Calculated properties

Zr₄FeIr₃ (I4/mmm) was studied in SevenNet-0 (machine-learned potential), where its lowest optical phonon at the zone centre (negative if imaginary) equals 24.83 cm⁻¹.